Al₂O₃ in the amorphous state, reaction Al-O + H2S → Al-SH + H-O of one molecule with one Al-O bond, product structure, from one representative bond of length 1.82 Å between the attacked Al (bound to 5 O) and the departing O (bound to 3 Al, at 118° and 132° to the bond) / r2SCAN+rVV10 (remark: a learned potential made the glass; other bonds change too; the attacked bond doesn't fully break) / r(Al_attacked–O_leaving): 2.01 Å / d(Al–S) between the attacked atom and the S from the molecule: 2.37 Å / distance d(S–H) between the molecule's S and the H being transferred: 2.53 Å / interatomic distance between the departing O and the migrating H: 0.99 Å